DFT results

Compound & Symmetry & System & Functional & Remark & Isotropic part of the ²⁵Mg hyperfine tensor [MHz] & Axial component b of the ²⁵Mg hyperfine tensor (A∥ = A_iso + 2b) [MHz] \\
\hline
MgO & Fm-3m & Sc on Mg's site next to a vacancy of O, charge 0, spin 1/2, about C2v symmetry, nucleus: Mg with 5 O at 2.07 to 2.14 Å, 2.93 Å from the atom with the most spin, mean of 2 alike & PBEsol on HSE06 geometries & the isotropic part lacks core polarization & -26.5 & -1.50 \\